Simulation summary

Formula & Case & Method & Remark & Lowest-energy charge state over the entire In$_{0.5}$Ga$_{0.5}$As bandgap [e] \\
\hline
As vacancy near the Al$_{2}$O$_{3}$/In$_{0.5}$Ga$_{0.5}$As(001) interface with As termination & 1.1 Å into the In0.5Ga0.5As from interface 1, the upper As-terminated (001) face of In0.5Ga0.5As against Al2O3 & TASK & one site in one model; shallow levels aren't counted & 1 \\